DFT results

Task: estimate the PET-MAD-S 1.6 (machine-learned potential) result for ReMoO6 in P4mm.
Answer: energy relative to the P4212 ordering -8.300 meV per atom